Simulation summary

Stillinger-Weber (force field) gives monoclinic Cd$_{3}$HgSe$_{4}$ (#6) a volume of 27.8 Å³ per atom.
DFT (LDA) gives BiNbTe4 (Pmn21) a volume of 30.2 Å³ per atom.